Calculated properties

Q: What does LDA give for Zr4RuAlC2 [P-6m2]?
A: The density of states within about 0.2 eV of the Fermi level is 0.625 states/eV per atom.

Task: estimate the rSCAN result for PdNiSn4 [P4/mmm] (+2.25% uniaxial deformation along [001]).
Answer: density of states within about 0.2 eV of the Fermi level 0.394 states/eV per atom